{"formula": "amorphous TiO2 film surface with an areal OH density of 4.1/nm²", "case": "reaction C4H10O3P* + H2 → BuPO3H2 + H* at a full inhibitor layer of butylphosphonic acid (bound by BuPO3H2 + OH* → PC4H10O3* + H2O; 3.4 per nm²), supercell area 1.46 nm², p_gas = 10 Pa", "xc": "transition-state theory on r2SCAN+rVV10", "remark": "this method missed its lab check on layers' densities and losses; a lower path may exist; no saddle was found; one patch of a glass that a learned potential made", "log10 of the reaction probability at 250 °C": -28.0}
{"formula": "gas-phase reaction Si(OCH3)3(CH2CH2CH3) + B(OH)(OSiH3)2 → Si(OCH3)2(CH2CH2CH3)(OB(OSiH3)2) + CH3OH", "case": "second reactant: a molecular model of boron's hydroxyl; surface modeled: silica", "xc": "transition-state theory with Eckart tunneling on ωB97M-V//ωB97X-D3(BJ)", "remark": "not checked against measurements", "log10 of the reaction efficiency k/k_coll at 100 °C in the high-pressure limit": -18.9, "log10 of the reaction efficiency k/k_coll at 200 °C in the high-pressure limit": -16.5, "log10 of the reaction efficiency k/k_coll at 300 °C in the high-pressure limit": -14.9, "log10 of the reaction efficiency k/k_coll at 400 °C in the high-pressure limit": -13.8}
{"formula": "gas-phase formation of Al(CH3)ClI and CH4 from Al(CH3)2Cl and HI by protonolysis", "xc": "transition-state theory with Eckart tunneling on ωB97M-V//ωB97X-D3(BJ)", "remark": "this method missed its lab check on rates", "log10 of the reaction efficiency k/k_coll at 100 °C in the high-pressure limit": -7.0, "log10 of the reaction efficiency k/k_coll at 200 °C in the high-pressure limit": -6.3, "log10 of the reaction efficiency k/k_coll at 300 °C in the high-pressure limit": -5.9, "log10 of the reaction efficiency k/k_coll at 400 °C in the high-pressure limit": -5.5}
{"formula": "amorphous SiO2 film surface with an areal OH density of 4.1/nm²", "case": "reaction [C4H9O3P]H* + MoO2Cl2 → [C4H9O3P]MoO2Cl* + HCl at a full inhibitor layer of butylphosphonic acid (bound by BuPO3H2 + OH* → PC4H10O3* + H2O; 3.4 per nm²), less one molecule per cell,, supercell area 1.45 nm², p_gas = 10 Pa", "xc": "transition-state theory on HSE06-D3(BJ)//r2SCAN+rVV10", "remark": "not checked against measurements; one patch of a glass that a learned potential made; the slab has a lower form; with estimated vibrations", "log10 of the reaction probability at 400 °C": -0.2}
{"formula": "conversion of Ir(acac)(CO) to Ir(C2H5)(acac)I(CO) by vapor-phase oxidative addition of CH3CH2I", "case": "acac: acetylacetonate", "xc": "transition-state theory with Eckart tunneling on ωB97M-V//ωB97X-D3(BJ)", "remark": "this method missed its lab check on rates; overstated, as the saddle lies below the reactants; may be far slower at low pressure; backside and radical paths weren't searched", "log10 of the reaction efficiency k/k_coll at 100 °C in the high-pressure limit": -0.1, "log10 of the reaction efficiency k/k_coll at 200 °C in the high-pressure limit": -0.8, "log10 of the reaction efficiency k/k_coll at 300 °C in the high-pressure limit": -1.6, "log10 of the reaction efficiency k/k_coll at 400 °C in the high-pressure limit": -2.3}
{"formula": "gas-phase ligand exchange IrCp(CO)2 + AlCl3 → IrCl(CO)2 + AlCpCl2", "xc": "transition-state theory with Eckart tunneling on ωB97M-V//ωB97X-D3(BJ)", "remark": "not checked against measurements; in ωB97M-V at 300 °C it's limited by the products' separation, so only an upper bound; one step's saddle wasn't found in DFT; the pair may be trapped as a complex", "log10 of the reaction efficiency k/k_coll at 100 °C in the high-pressure limit": -20.0, "log10 of the reaction efficiency k/k_coll at 200 °C in the high-pressure limit": -15.4, "log10 of the reaction efficiency k/k_coll at 300 °C in the high-pressure limit": -12.4, "log10 of the reaction efficiency k/k_coll at 400 °C in the high-pressure limit": -10.3}
{"formula": "amorphous Si3N4 film surface with NH2 and NH site densities of 4.3 and 4.3 nm⁻², respectively", "case": "reaction N-H* + Hf(NMe2)4 → N-Hf(NMe2)3* + HNMe2 (Hf(NMe2)4 = tetrakis(dimethylamido)hafnium) at a full inhibitor layer of 1,2,4-triazole (bound by triazole + NH2* → C2H2N3* + NH3; 3.4 per nm²), supercell area 1.16 nm², p_gas = 10 Pa", "xc": "transition-state theory on HSE06-D3(BJ)//r2SCAN+rVV10", "remark": "not checked against measurements; its edge-sharing tetrahedra may be unusually reactive; no saddle was found; one patch of a glass that a learned potential made; the products lie above the transition state; the slab has a lower form; with estimated vibrations", "log10 of the reaction probability at 250 °C": -13.8}
{"formula": "clean TiN(100)", "case": "reaction [C5H9O2]* + MoO2Cl2 → Cl* + [C5H9O2]MoO2Cl* at a full inhibitor layer of pivalic acid (bound by tBuCOOH → C5H9O2* + ½ H2; 3.9 per nm²), supercell area 1.78 nm², p_gas = 10 Pa", "xc": "transition-state theory on optB88-vdW//r2SCAN+rVV10", "remark": "not checked against measurements; from a constrained structure, not a true saddle; its electronic state is in doubt; the reference layer relaxed to a lower form; with estimated vibrations", "log10 of the reaction probability at 400 °C": -27.9}
{"formula": "gas-phase silylation reaction SiH3N(CH3)2 + SiH4 → Si2H6 + HN(CH3)2", "xc": "transition-state theory with Eckart tunneling on ωB97M-V//ωB97X-D3(BJ)", "remark": "not checked against measurements", "log10 of the reaction efficiency k/k_coll at 100 °C in the high-pressure limit": -28.3, "log10 of the reaction efficiency k/k_coll at 200 °C in the high-pressure limit": -23.0, "log10 of the reaction efficiency k/k_coll at 300 °C in the high-pressure limit": -19.6, "log10 of the reaction efficiency k/k_coll at 400 °C in the high-pressure limit": -17.2}
{"formula": "gas-phase formation of Nb(CH3O)F4 and HF from NbF5 and CH3OH by protonolysis", "xc": "transition-state theory with Eckart tunneling on ωB97M-V//ωB97X-D3(BJ)", "remark": "this method missed its lab check on rates", "log10 of the reaction efficiency k/k_coll at 100 °C in the high-pressure limit": -4.6, "log10 of the reaction efficiency k/k_coll at 200 °C in the high-pressure limit": -4.6, "log10 of the reaction efficiency k/k_coll at 300 °C in the high-pressure limit": -4.6, "log10 of the reaction efficiency k/k_coll at 400 °C in the high-pressure limit": -4.6}
{"formula": "bare Co(0001)", "case": "reaction Ru(EtCp)2 → C14H17Ru* + H* (by C-H scission; Ru(EtCp)2 = bis(ethylcyclopentadienyl)ruthenium) at a full inhibitor layer of bis(dimethylamino)dimethylsilane (bound by SiMe2(NMe2)2 → SiC6H17N2* + ½ H2; 0.7 per nm²), 1.47 nm² cell, gas at 10 Pa", "xc": "transition-state theory on rev-vdW-DF2//r2SCAN+rVV10", "remark": "not checked against measurements; the inhibitors move aside, over an unknown barrier; with estimated vibrations", "log10 of the reaction probability at 250 °C": 0.0}
{"formula": "gas-phase formation of MoO2(HCOO)I and HI from MoO2I2 and HCOOH by protonolysis", "xc": "transition-state theory with Eckart tunneling on ωB97M-V//ωB97X-D3(BJ)", "remark": "this method missed its lab check on rates", "log10 of the reaction efficiency k/k_coll at 100 °C in the high-pressure limit": -12.1, "log10 of the reaction efficiency k/k_coll at 200 °C in the high-pressure limit": -10.7, "log10 of the reaction efficiency k/k_coll at 300 °C in the high-pressure limit": -9.7, "log10 of the reaction efficiency k/k_coll at 400 °C in the high-pressure limit": -9.0}
{"formula": "gas-phase ligand exchange Cu(acac)2 + SiH3N(CH3)2 → Cu(N(CH3)2)(acac) + SiH3OC(CH3)(CHC(CH3)(O))", "case": "acac: acetylacetonate", "xc": "transition-state theory with Eckart tunneling on ωB97M-V//ωB97X-D3(BJ)", "remark": "not checked against measurements", "log10 of the reaction efficiency k/k_coll at 100 °C in the high-pressure limit": -16.2, "log10 of the reaction efficiency k/k_coll at 200 °C in the high-pressure limit": -14.2, "log10 of the reaction efficiency k/k_coll at 300 °C in the high-pressure limit": -12.8, "log10 of the reaction efficiency k/k_coll at 400 °C in the high-pressure limit": -11.9}
{"formula": "gas-phase protolysis WH2Cp2 + N2H4 → WH2(NH2NH)Cp + CpH", "xc": "transition-state theory with Eckart tunneling on ωB97M-V//ωB97X-D3(BJ)", "remark": "this method missed its lab check on rates", "log10 of the reaction efficiency k/k_coll at 100 °C in the high-pressure limit": -26.9, "log10 of the reaction efficiency k/k_coll at 200 °C in the high-pressure limit": -22.4, "log10 of the reaction efficiency k/k_coll at 300 °C in the high-pressure limit": -19.4, "log10 of the reaction efficiency k/k_coll at 400 °C in the high-pressure limit": -17.2}
{"formula": "insertion channel of the gas-phase SiCl2 + MoOCl3 reaction leading to MoO(SiCl3)Cl2", "xc": "transition-state theory with Eckart tunneling on ωB97M-V//ωB97X-D3(BJ)", "remark": "this method missed its lab check on rates; in ωB97M-V at 300 °C it's limited by collisions, so only an upper bound; overstated, as the saddle lies below the reactants; may be far slower at low pressure", "log10 of the reaction efficiency k/k_coll at 100 °C in the high-pressure limit": 0.0, "log10 of the reaction efficiency k/k_coll at 200 °C in the high-pressure limit": 0.0, "log10 of the reaction efficiency k/k_coll at 300 °C in the high-pressure limit": 0.0, "log10 of the reaction efficiency k/k_coll at 400 °C in the high-pressure limit": 0.0}
{"formula": "vapor-phase conversion of HfI4 and SiH3 into HfI3 and SiH3I by an abstraction mechanism", "xc": "transition-state theory with Eckart tunneling on ωB97M-V//ωB97X-D3(BJ)", "remark": "not checked against measurements; a lower saddle may exist; strong spin-orbit coupling is left out", "log10 of the reaction efficiency k/k_coll at 100 °C in the high-pressure limit": -9.8, "log10 of the reaction efficiency k/k_coll at 200 °C in the high-pressure limit": -8.7, "log10 of the reaction efficiency k/k_coll at 300 °C in the high-pressure limit": -8.0, "log10 of the reaction efficiency k/k_coll at 400 °C in the high-pressure limit": -7.5}
{"formula": "bare Ru(0001)", "case": "reaction AlMe3 → AlCH3* + CH3* + CH3* (in which further bonds part too; AlMe3 = trimethylaluminium), 1.01 nm² cell, gas at 10 Pa", "xc": "transition-state theory on rev-vdW-DF2//r2SCAN+rVV10", "remark": "this method missed its lab check on sticking probabilities; an upper limit; no saddle was found", "log10 of the reaction probability at 250 °C": 0.0}
{"formula": "a-WO3 surface (4.1 OH nm⁻²) representing the native oxide of tungsten", "case": "reaction O-H* + Si(nPr)(OMe)3 → O-Si(nPr)(OMe)2* + MeOH (Si(nPr)(OMe)3 = trimethoxy(propyl)silane), supercell area 1.46 nm², p_gas = 10 Pa", "xc": "transition-state theory on optB88-vdW//r2SCAN+rVV10", "remark": "r2SCAN+rVV10 missed its lab check on sticking probabilities; a higher saddle may lie on the way; an upper limit; no saddle was found; one patch of a glass that a learned potential made", "log10 of the reaction probability at 250 °C": 0.0}
{"formula": "bare amorphous HfO2", "case": "reaction MoCl5 → MoCl4* + Cl*, 1.19 nm² cell, gas at 10 Pa", "xc": "transition-state theory on r2SCAN+rVV10", "remark": "this method missed its lab check on sticking probabilities; an upper limit; no saddle was found; one patch of a glass that a learned potential made", "log10 of the reaction probability at 250 °C": 0.0}
{"formula": "gas-phase silylation reaction SiH3N(CH3)2 + SiH2Cl2 → SiH3SiHCl2 + HN(CH3)2", "xc": "transition-state theory with Eckart tunneling on ωB97M-V//ωB97X-D3(BJ)", "remark": "not checked against measurements", "log10 of the reaction efficiency k/k_coll at 100 °C in the high-pressure limit": -24.7, "log10 of the reaction efficiency k/k_coll at 200 °C in the high-pressure limit": -20.7, "log10 of the reaction efficiency k/k_coll at 300 °C in the high-pressure limit": -18.1, "log10 of the reaction efficiency k/k_coll at 400 °C in the high-pressure limit": -16.2}
{"formula": "the gas-phase silylation CuCl + Si2H6 → Cu(SiH3) + SiH3Cl", "xc": "transition-state theory with Eckart tunneling on ωB97M-V//ωB97X-D3(BJ)", "remark": "not checked against measurements; overstated, as the saddle lies below the reactants", "log10 of the reaction efficiency k/k_coll at 100 °C in the high-pressure limit": -1.3, "log10 of the reaction efficiency k/k_coll at 200 °C in the high-pressure limit": -1.8, "log10 of the reaction efficiency k/k_coll at 300 °C in the high-pressure limit": -2.2, "log10 of the reaction efficiency k/k_coll at 400 °C in the high-pressure limit": -2.4}
{"formula": "amorphous MoO3 with 4.1 OH per nm² (a model of molybdenum's native oxide)", "case": "reaction O-H* + Hf(OiPr)4 → O-Hf(OiPr)3* + iPrOH (Hf(OiPr)4 = tetraisopropoxohafnium), 1.46 nm² cell, gas at 10 Pa", "xc": "transition-state theory on r2SCAN+rVV10", "remark": "this method missed its lab check on sticking probabilities; an upper limit; no saddle was found; one patch of a glass that a learned potential made; with estimated vibrations", "log10 of the reaction probability at 250 °C": 0.0}
{"formula": "gas-phase silylation reaction RhH(CO)4 + Si2H6 → Rh(SiH3)(CO)4 + SiH4", "xc": "transition-state theory with Eckart tunneling on ωB97M-V//ωB97X-D3(BJ)", "remark": "not checked against measurements", "log10 of the reaction efficiency k/k_coll at 100 °C in the high-pressure limit": -35.5, "log10 of the reaction efficiency k/k_coll at 200 °C in the high-pressure limit": -29.1, "log10 of the reaction efficiency k/k_coll at 300 °C in the high-pressure limit": -24.9, "log10 of the reaction efficiency k/k_coll at 400 °C in the high-pressure limit": -22.0}
{"formula": "gas-phase reaction WF6 + Si(OCH3)(OSiH3)3 → W(OSi(OSiH3)3)F5 + CH3F", "case": "second reactant: a molecular model of a methoxy group; surface modeled: silica", "xc": "transition-state theory with Eckart tunneling on ωB97M-V//ωB97X-D3(BJ)", "remark": "not checked against measurements", "log10 of the reaction efficiency k/k_coll at 100 °C in the high-pressure limit": -36.7, "log10 of the reaction efficiency k/k_coll at 200 °C in the high-pressure limit": -30.3, "log10 of the reaction efficiency k/k_coll at 300 °C in the high-pressure limit": -26.1, "log10 of the reaction efficiency k/k_coll at 400 °C in the high-pressure limit": -23.1}